When Hf₃VSe₇Te (space group P3m1) is calculated with rev-vdW-DF2, the theoretical band-gap energy is 0.00 eV.